Simulation summary

Task: estimate the PET-OMat-S (machine-learned potential) result for HgZnPb2As4 (I-4).
Answer: bulk modulus B$_0$ 45 GPa

Q: What does DFT-HSE06 give for BaYIn$_2$ (#123)?
A: The bulk modulus B$_0$ is 38 GPa.

Task: estimate the PET-OMat-S+D3(BJ) (machine-learned potential) result for Al2PAs (R3m).
Answer: bulk modulus B$_0$ 81 GPa

When MgS (Fm-3m) is measured, the bulk modulus is 78.9 GPa.
Q: What does DFT-PBEsol give for zinc-blende magnesium sulfide?
A: The bulk modulus B$_0$ is 58 GPa.

Q: What does DFT-PBEsol give for BaZnInSn (R3m)?
A: The bulk modulus B$_0$ is 39 GPa.

Task: estimate the PET-OMat-S (machine-learned potential) result for In$_2$AlGa$_3$P$_4$Sb$_2$ (#8).
Answer: bulk modulus B$_0$ 55 GPa

Q: What does DFT-HSE06 give for OsCu5 (Cmmm)?
A: The bulk modulus B$_0$ is 165 GPa.

Task: estimate the PET-OMat-S (machine-learned potential) result for MgCu2GeTe3Se (Cm).
Answer: bulk modulus B$_0$ 47 GPa